- Mn2CoRh in Fm-3m, transition: Curie: PBE linear response, mean field Curie temperature TC in the mean-field approximation (linear-response method) 727 K
- BaRu2Sn2 in Fddd: r²SCAN density ρ 7.59 g/cm³, energy relative to competing phases 150 meV/atom, energy of cohesion 4.50 eV per atom, N(EF) 0.12 per eV per atom
- Li3Ni4O8 in P-1: r²SCAN+U ΔEf -1.4 eV per atom
- Na2Co5I12 in P2/m: r²SCAN+U density ρ 4.71 g/cm³, energy relative to competing phases 28 meV/atom